Computed values

BaTiSe3 (barium titanium selenide) (space group P3m1, #156), As incorporated on the Se sublattice (As(Se)) (9-fold site), 11.1% As doping; r2SCAN; lattice parameter a: 4.572 Å; c: 7.522 Å; mean distance between the dopant and its 9 nearest neighbours: 3.054 Å; atomic volume change ΔΩ/Ω_0: -0.079 %
La6Li6BiSb7 (space group R3, #146); PBEsol; mixing energy relative to La3Li3Bi4 and La3Li3Sb4 in the I-43d structure: 0.847 meV per atom
LaCdGa2Al4 (space group P4/mmm, #123); rSCAN; near-Fermi-level density of states (DOS, window half-width ≈ 0.4 eV): 0.337 states/eV per atom
BaCo2B2 (space group I4/mmm, #139), (100) slab, 12.6 Å thick; r²SCAN+rVV10; computed band gap: 0.00 eV
ordered Cd0.6Zn0.4Se0.4Te0.6 (space group R3m, #160), (11-20) slab, 8.7 Å thick; HSE06; electron affinity (EA): 3.69 eV
Mg3Y3Rh2Zn (space group P-62m, #189), (10-10) slab, 6.4 Å thick; r²SCAN+D3(BJ); surface energy per unit area: 1.46 J m-2
cubic barium zirconium oxide, Li incorporated on the Zr sublattice (Li(Zr)), 1/8 substitution; LDA (remark: doubtful: the moment doesn't fit the electron count, so bands are partly filled on this k-mesh); M_tot per cell: 2.589 μB; highest spin magnetic moment among all atomic sites: 0.279 μB
Cr3Co (space group Cmcm, #63), (001) slab, 8.0 Å thick; PBEsol+DMFT; largest long-lived d-shell local moment in the paramagnetic state: 1.627 μB; largest instantaneous d-shell magnetic moment: 2.675 μB; quasiparticle mass enhancement: 2.189
RbGeO6I (space group P312), neutral Rb interstitial, 27-atom cell; r2SCAN; computed widest gap in the density of states around E_F: 3.088 eV; computed energy gap between occupied and unoccupied states: 0.000 eV
Sr3RhIn3Sn2 (space group P31m, #157), neutral Sr vacancy (V(Sr)), pure-element reservoirs, 27-atom supercell; r2SCAN; defect formation energy: 3.10 eV
BaSrCaRuO6 (space group F-43m, #216); r2SCAN (remark: not the ground state); near-Fermi-level density of states (DOS, window half-width ≈ 0.4 eV): 0.325 states/eV per atom; spin polarization P close to the Fermi level: 96.56 %; arithmetic mean of the Voigt and Reuss shear moduli: 36.38 GPa; Hill-averaged Young's modulus: 99.49 GPa; highest spin magnetic moment among all atomic sites: 1.206 μB; Poisson's ratio from the Hill-averaged bulk and shear moduli: 0.367
CrTi2NbN4 (space group R3m, #160), neutral N vacancy (V(N)) (next to 6 Ti), pure-element reservoirs, 32-atom supercell; r²SCAN+rVV10 (remark: doubtful: it includes the strain energy of another functional's geometry); defect formation energy: 3.12 eV
BaAu4Bi (space group F-43m), Sr substituting for Ba, 25% Sr; r2SCAN; near-Fermi-level density of states (DOS, window half-width ≈ 0.4 eV): 0.307 states/eV per atom
FePt4Pd4 (space group I4/mmm, #139), neutral C interstitial (C(i)), pure-element reservoirs, 27-atom supercell; PBEsol; defect formation energy: 1.53 eV
CaMg2Y3 (space group P4/mmm, #123), Cd incorporated on the Mg sublattice (Cd(Mg)), 1/8 substitution; PBEsol; lattice parameter a: 3.733 Å; c: 12.61 Å; mean distance between the dopant and its 8 nearest neighbours: 3.211 Å; atomic volume change ΔΩ/Ω_0: -0.400 %
Mg3La3AuIn2 (space group P-62m, #189), (10-10) slab, 13.3 Å thick; r2SCAN; near-Fermi-level density of states (DOS, window half-width ≈ 0.2 eV): 1.039 states/eV per atom
G-phase Ti6Ni7Al16, Fe incorporated on the Ni sublattice (Fe(Ni)) (site 1 of 2), 1/7 substitution; HSE06; near-Fermi-level density of states (DOS, window half-width ≈ 0.4 eV): 0.298 states/eV per atom
K2Ag2GeS4 (space group Fddd, #70), (001) slab, 5.2 Å thick; HSE06; computed band gap: 3.53 eV
Y7Sc7Te2Se12 (space group R3), far pair; TM; near-Fermi-level density of states (DOS, window half-width ≈ 0.4 eV): 0.578 states/eV per atom
Mg2MnCl6 (space group C2/m, #12); r²SCAN+rVV10; magnetic moment per atom: 0.56 μB/atom
CaSn2S5 (space group Pmmn, #59), 2D slab, thickness 1 layer; optB88-vdW (remark: doubtful: it includes the strain energy of another functional's geometry); heat of formation: -0.81 eV per atom
LaCoN3 (space group P-1, #2); DD-r²SCANH; computed widest gap in the density of states around E_F: 1.176 eV; computed energy gap between occupied and unoccupied states: 1.176 eV
Sr4Ag3AuBi4 (space group P-43m); AM05; heat of formation: -0.59 eV per atom
ordered Mg0.5Cd0.5S (space group R3m, #160), (11-20) slab, 10.2 Å thick; r2SCAN; electron affinity (EA): 3.66 eV